Compound & Symmetry & Case & Theory & Remark & p contribution to the site's PAW-sphere spin magnetisation [electrons] \\
\hline
alpha-Al2O3 & R-3c & C on O's site next to Y on Al's site, charge +1, spin 1/2, about C1 symmetry, nucleus: O with 3 Al at 1.83 to 2.12 Å and 1 Y at 2.22 Å, 2.57 Å from the atom with the most spin & HSE06 hybrid DFT & a lower, rearranged state exists & 0.032 \\
monoclinic ZrO2 & P21/c & Y on Zr's site next to Y on Zr's site, charge -1, spin 1/2, about C1 symmetry, nucleus: O with 3 Zr at 2.06 to 2.17 Å, 2.69 Å from the atom with the most spin & HSE06 hybrid DFT & this charge is never the stable one & 0.066 \\
wurtzite AlN & - & defect pair of substitutional boron on the aluminum site and interstitial nitrogen, charge +1, spin 1, about Cs symmetry, nucleus: N with 4 Al at 1.84 to 1.87 Å, 2.64 Å from the atom with the most spin & HSE06 hybrid DFT & the ground state is unsure & 0.030 \\
HfO2 & Pca21 & C on O's site next to C on O's site, charge +1, spin 1/2, on the O site with 4 Hf at a mean 2.18 Å and the O site with 4 Hf at a mean 2.18 Å, about C1 symmetry, nucleus: O with 3 Hf at 2.05 to 2.12 Å, 2.7 Å from the atom with the most spin & HSE06 hybrid DFT & the electron may be partly the host's own & 0.016 \\